First-principles data

A (11-20)-oriented surface of CdZn3S2Se2 (space group #156) (4.0 Å slab) was studied in DFT (PBE), where its surface energy equals 0.2 J/m2.

Within DFT (PBE), F_O in cubic SrTiO3 (1 in every 24 substituted) is found to have a lattice constant a of 3.941 Å, a mean distance from the doped site to its 2 nearest neighbours of 2.087 Å and a change in volume per atom of 0.593 %.